First-principles data

Calculations on the intrinsic stacking fault (ISF) on (111) in beryllium telluride (BeTe) [F-43m] with HSE06 on r²SCAN geometries yield a step in an electron's potential energy across the fault (going towards the cation face) of -0.042 eV.

With LAK on r²SCAN geometries, we obtain for an O atom (bonded to 3 Ga at 1.85 to 2.10 Å) in amorphous Ga-Zn oxide (Ga:Zn = 2:1) (defect-free, quenched sample 5) (remark: such values missed their lab check; a learned potential made the glass) a quadrupole coupling C_Q of ¹⁷O of 5.07 MHz.